First-principles data

BaGeN2 [Pbca] by r²SCAN, harmonic → r2SCAN-calculated lowest optical vibrational frequency at Γ (minus sign for imaginary modes) 36 cm-1, highest Γ-point phonon frequency without LO-TO splitting (r2SCAN) 817 cm-1, r2SCAN minimum phonon frequency ω$_{min}$ over cell-doubling modes (< 0 if imaginary) 31 cm-1, frequency of the leading phonon instability in r²SCAN (negative, 0 if no mode is unstable) 0 cm-1, highest phonon frequency calculated with r2SCAN 817 cm-1, mean vibrational frequency from the r²SCAN functional 326 cm-1
Cu$_2$MgSnS$_4$ [#121] by r2SCAN → ρ 4.01 g cm⁻³, E$_{hull}$ (compound itself excluded from the hull) 19 meV/atom, atomization energy per atom 3.80 eV per atom
Ti3VGa2N2 [P3m1], (0001) surface, slab: large by r2SCAN → r2SCAN-calculated fluorine adsorption energy ΔE_F -3.02 eV
SnGeS$_2$(012) surface [#26] by r²SCAN+rVV10 → specific surface energy 0.40 J/m²